Calculated properties

Within revTPSS, La4Sb2Te (I4/mmm, #139) is found to have a volume of 33.4 Å³/atom.

Within r²SCAN+rVV10, a (110)-oriented La2InGe2 surface (P4/mbm, #127) is found to have a surface energy of 1.06 J/m2.

Nb5Al2C3 (R-3m, #166) was studied in G0W0@r²SCAN, where its lifetime of electrons at 2 eV by G0W0 equals 8.6 fs, its inelastic mean free path of electrons at 2 eV by G0W0 equals 2.9 nm, its inelastic mean free path of electrons at 5 eV by G0W0 equals 0.6 nm, its lifetime of holes at 2 eV by G0W0 equals 10.4 fs and its inelastic mean free path of holes at 2 eV by G0W0 equals 3.1 nm.

MgTeO3 (Pbca, #61) was studied in r²SCAN, where its volume equals 14.6 Å³/atom.

Within r²SCAN, the (0001) surface of hexagonal WSi2 (P6222) is found to have a surface energy of 2.03 J/m2.

LaCo2Ge2 (I4/mmm, #139) was studied in r²SCAN, where its shear modulus equals 65 GPa and its Young's modulus equals 161 GPa.

Within derived from displacements and Berry phases for the dielectric response (r²SCAN), CaGd2O4 (Pnma, #62) is found to have a mean frequency of the polar vibrations of 134 cm⁻¹.

Ag2GaBS4 (I-4, #82) was studied in derived from AMSET without the carriers' screening of phonons (r²SCAN's bands fitted to HSE06's, with spin-orbit coupling), and from the phonons' Boltzmann equation (r²SCAN), where its peak figure of merit with electrons at 600 K for the lattice scaled from 300 K equals 0.44.

Hf4AlC2 (Cmcm, #63) was studied in r²SCAN, where its coherence length without defects in r2SCAN equals 3494 nm, its London penetration depth without defects in r2SCAN equals 64 nm, its product of λ and the phonons' mean square energy in r2SCAN equals 453 meV² and its logarithmic mean energy of the phonons that couple in r2SCAN equals 22.2 meV.

Within r²SCAN, Nd5GeSe4 (I4/m) is found to have a phonon-limited resistivity at 300 K of 26.5 μΩ cm.

Within r²SCAN, Y2NpS3 (I4/mmm) is found to have a theoretical band gap of 0.00 eV.

a (001)-oriented Mn3Fe surface (Pmmm, #47) was studied in r²SCAN, where its surface energy equals 1.74 J/m2.

Bi4Nb2O11 (P-1, #2) was studied in r²SCAN, where its theoretical least direct gap equals 2.71 eV.

ScNi4P3 (P4/mmm, #123) was studied in r²SCAN, where its energy of formation equals -0.83 eV/atom.

Within r²SCAN+rVV10, MgZn2P2 (P-3m1, #164) is found to have a density of 4.21 g/cm³, an energy above competing phases of -36 meV/atom and a cohesive energy of 2.94 eV/atom.

Within r²SCAN, PdGe2 (Pnnm) is found to have a London penetration depth without defects in r2SCAN, with any correction for spin-orbit coupling of 45 nm, a coherence length without defects in r2SCAN, with any correction for spin-orbit coupling of 1019 nm, a product of λ and the phonons' mean square energy in r2SCAN, with any correction for spin-orbit coupling of 133 meV² and a logarithmic mean energy of the phonons that couple of 14.1 meV.

Sr9Ni7O21 (R-3c, #167) was studied in r²SCAN+U, where its density equals 5.49 g/cm³ and its energy above competing phases equals 3 meV/atom.

Within r²SCAN, π-ErBO3 is found to have a density of 7.10 g/cm³ and an energy above competing phases of -62 meV/atom.

Within DD-RSH-CAM with spin-orbit coupling, AgCd2AlTe4 (I-42m, #121) is found to have a theoretical band gap of 1.98 eV.

CdTi2O5 (Cmcm, #63) was studied in HSE, where its volume equals 14.6 Å³/atom.

Within r²SCAN, a (10-13)-oriented HfTiAl surface (P63/mmc, #194) is found to have a work function of 3.84 eV.

TiV2GaC2 (P63/mmc, #194) was studied in r²SCAN, where its resistivity at 300 K of a square wire 8 nm wide in r2SCAN, with any correction for spin-orbit coupling equals 28.8 μΩ cm, its Drude lifetime of the electrons at 300 K in r2SCAN, with any correction for spin-orbit coupling equals 19.0 fs, its phonon-limited resistivity at 77 K by Ziman's formula equals 1.44 μΩ cm, its plasma energy in r2SCAN, with any correction for spin-orbit coupling equals 3.35 eV, its rise of the phonon-limited resistivity with temperature at 300 K in r2SCAN, with any correction for spin-orbit coupling equals 0.495 % per K and its ratio of the highest to the lowest resistivity by direction in r2SCAN, with any correction for spin-orbit coupling equals 4.19.

a (201)-oriented BaPdGa6 surface (P4/mmm, #123) was studied in r²SCAN, where its surface energy equals 0.87 J/m2.

Within Boltzmann equation in r²SCAN+U, spinel Ni2GeO4 (remark: without scattering by spins) is found to have a ratio of the best direction's lattice thermal conductivity to the worst's at 300 K by the Boltzmann equation in r2SCAN+U of 1.00, a lattice thermal conductivity in its worst direction at 300 K by the Boltzmann equation in r2SCAN+U of 37.13 W/(m K), a mean lattice thermal conductivity at 300 K by the Boltzmann equation in r2SCAN+U of 37.13 W/(m K) and a mean lattice thermal conductivity in r2SCAN+U at 300 K in grains of 20 nm of 7.85 W/(m K).